compound & space group & functional & result \\
\hline
Y₂NiRh₃Ge₄ & P4̄m2 & r2SCAN & 4d-projected local density of states at the Fermi level per eV per yttrium atom 0.59; 3d-projected local density of states at the Fermi level per eV per nickel atom 0.64; 4d-projected local density of states at the Fermi level per eV per rhodium atom 0.46; 4s-projected local density of states at the Fermi level per eV per germanium atom 0.026; 4p-projected local density of states at the Fermi level per eV per germanium atom 0.23 \\
Hf₂FeB₂ & Cmmm & r2SCAN & 5d-projected local density of states at the Fermi level per eV per hafnium atom 0.44; 3d-projected local density of states at the Fermi level per eV per iron atom 0.82; 2p-projected local density of states at the Fermi level per eV per boron atom 0.12 \\
PbNb₃S₆ & P6₃/mcm & r2SCAN & 6s-projected local density of states at the Fermi level per eV per lead atom 0.003; 6p-projected local density of states at the Fermi level per eV per lead atom 0.091; 4d-projected local density of states at the Fermi level per eV per niobium atom 0.77; 3p-projected local density of states at the Fermi level per eV per sulfur atom 0.077 \\
Ag₈AuTe₆ & R3̄ & r2SCAN+rVV10 & 4d-projected local density of states at the Fermi level per eV per silver atom 0.071; 5d-projected local density of states at the Fermi level per eV per gold atom 0.44; 5s-projected local density of states at the Fermi level per eV per tellurium atom 0.012; 5p-projected local density of states at the Fermi level per eV per tellurium atom 0.69 \\
Sr₃Pt₄In₄ & Immm & r2SCAN & 4d-projected local density of states at the Fermi level per eV per strontium atom 0.30; 5d-projected local density of states at the Fermi level per eV per platinum atom 0.20; 5s-projected local density of states at the Fermi level per eV per indium atom 0.063; 5p-projected local density of states at the Fermi level per eV per indium atom 0.56 \\
Ti₂CrSi₆ & C222 & r2SCAN & 3d-projected local density of states at the Fermi level per eV per titanium atom 0.65; 3d-projected local density of states at the Fermi level per eV per chromium atom 0.97; 3p-projected local density of states at the Fermi level per eV per silicon atom 0.082 \\
CaMgPd₂Ga₂ & P3̄m1 & r2SCAN & 3d-projected local density of states at the Fermi level per eV per calcium atom 0.28; 4d-projected local density of states at the Fermi level per eV per palladium atom 0.19; 4s-projected local density of states at the Fermi level per eV per gallium atom 0.057; 4p-projected local density of states at the Fermi level per eV per gallium atom 0.59 \\
TiTa₂Rh₅ & Pbam & r2SCAN & 3d-projected local density of states at the Fermi level per eV per titanium atom 1.31; 5d-projected local density of states at the Fermi level per eV per tantalum atom 0.63; 4d-projected local density of states at the Fermi level per eV per rhodium atom 0.49 \\
Fe₃Cu & Cmmm & r2SCAN & 3d-projected local density of states at the Fermi level per eV per iron atom 0.41; 3d-projected local density of states at the Fermi level per eV per copper atom 0.14 \\
BaLa₂Co₃O₉ & P3̄ & r2SCAN+U & 5d-projected local density of states at the Fermi level per eV per barium atom 0.003; 5d-projected local density of states at the Fermi level per eV per lanthanum atom 0.004; 4f-projected local density of states at the Fermi level per eV per lanthanum atom 0.002; 3d-projected local density of states at the Fermi level per eV per cobalt atom 0.13; 2p-projected local density of states at the Fermi level per eV per oxygen atom 0.087 \\
BaZnGa₂Ge & Imm2 & r2SCAN & 5d-projected local density of states at the Fermi level per eV per barium atom 0.16; 3d-projected local density of states at the Fermi level per eV per zinc atom 0.007; 4s-projected local density of states at the Fermi level per eV per gallium atom 0.038; 4p-projected local density of states at the Fermi level per eV per gallium atom 0.20; 4s-projected local density of states at the Fermi level per eV per germanium atom 0.022; 4p-projected local density of states at the Fermi level per eV per germanium atom 0.20 \\
Hf₅Co₂ & C2/c & r2SCAN & 5d-projected local density of states at the Fermi level per eV per hafnium atom 0.67; 3d-projected local density of states at the Fermi level per eV per cobalt atom 0.48 \\